Q: What does rev-vdW-DF2 give for a parallel bilayer of SnSe2 sliding from AbC AbC to AbC BcA stacking (sites lettered from the bottom, anions in capitals) (remark: not checked against measurements; sensitive to the choice of valence shells)?
A: The interlayer binding energy (in AbC AbC stacking) is 18.82 meV/Å², the sliding barrier (out of AbC AbC stacking) is 41.88 meV per unit cell, the sliding barrier per area (out of AbC AbC stacking) is 3.282 meV/Å², the sliding barrier (out of AbC BcA stacking) is 4.86 meV per unit cell and the peak interlayer shear stress (out of AbC AbC stacking) is 570 MPa.

Task: estimate the optB86b-vdW result for a bilayer of PtSSe (S-Pt-Se from the bottom) on H-MoTe2 sliding from AbA BaC to AbA CbA stacking (sites lettered from the bottom, anions in capitals, strained to a common lattice) (remark: not checked against measurements; sensitive to the choice of valence shells).
Answer: binding energy between AbA BaC-stacked layers 24.51 meV Å⁻², sliding barrier Eb from the AbA BaC state 23.46 meV per unit cell, area-normalised barrier to interlayer sliding from AbA BaC stacking 2.127 meV Å⁻², sliding barrier (out of AbA CbA stacking) 23.13 meV per unit cell and maximum interlayer shear stress τ_max (from AbA BaC stacking) 476 MPa

Task: estimate the optB86b-vdW result for monolayer SnS2 on a polar monolayer of α-In2Se3-type Ga2S3 (1×1 on 1×1 cells, the polar layer strained to fit, the polar layer's dipole away from SnS2, which lies on its sixfold side) (remark: not checked against measurements).
Answer: binding energy per area between adjacent layers 20.29 meV Å⁻², interlayer separation measured between the facing planes of atoms 2.960 Å and change in electrostatic potential from the vacuum below to the vacuum above -1.386 V

Q: What does optB86b-vdW give for a stack of α-In2Se3-type Ga2Se3 (fourfold side up), α-In2Se3-type Ga2Se3 (fourfold side down) and α-In2Se3-type Ga2Se3 (fourfold side down) (bottom to top) in AcBbA BaAcB AbBcA stacking (sites lettered from the bottom, anions in capitals) (remark: not checked against measurements; rough, as the gap is nearly or fully closed)?
A: The interlayer E_bind (per interface) is 19.33 meV Å⁻², the ΔV (top vacuum − bottom vacuum) is -709.4 mV and the OOP 2D polarization (positive when pointing up) is -6.281 pC/m.